| Formula | Space group | Case | experiment | Method | Remark | Result |
|---|---|---|---|---|---|---|
| rhombohedral InAlAsBi | R3m | - | - | PBE | without LO-TO splitting | highest phonon wavenumber at q = 0 (without LO–TO splitting) 327 cm-1 |
| Bi2Se2Te | - | sheet, -1.5% biaxial strain in its plane | - | PBEsol+D3(BJ) | - | strain energy 3.946 meV per atom; mean in-plane 2D stress (positive = tensile) -1.315 N/m |
| TiSSe | - | sheet | - | LDA | - | density of electronic states g(E) within roughly 0.2 eV on either side of the Fermi level 0.244 states/eV per atom |
| tetragonal iron difluoride | P42/mnm | - | ordered moment = 4 μB (for Fe, 23 K) | PBEsol | - | maximum local spin moment 3.563 μ_B |
| 1T-stannic sulfide | - | -2.4% equibiaxial strain in (0001), other strain components zero | unstrained SnS2 (CdI2 type, P-3m1): smallest direct gap = 2.88 eV (single crystal, forbidden direct transitions, optical absorption) | HSE06@PBE | - | computed lowest direct bandgap 2.731 eV |
| orthorhombic Ga3AlPAs3 | Amm2 | uniaxial strain ∥ [010]: -0.8% | - | LDA | - | direction-averaged hole mass mh (harmonic mean) 0.147 m₀; strain energy 0.527 meV per atom; σ (uniaxial, tension positive) -0.994 GPa |
| trigonal CoNiCu2 | P3m1 | -1% isotropic strain within the (0001) plane | - | PBE | - | density of electronic states g(E) within roughly 0.2 eV on either side of the Fermi level 0.936 states/eV per atom; ⟨vF⟩ 3.120 10⁵ m/s; spin polarisation of the electronic states near the Fermi level -64.47 %; maximum local spin moment 1.648 μ_B; strain energy 2.642 meV per atom; mean in-plane stress σ∥ (positive = tensile) -3.747 GPa |
| orthorhombic MgNiF4 | Cmmm | - | - | PBEsol | - | net magnetic moment μ 0.3 μ_B/atom |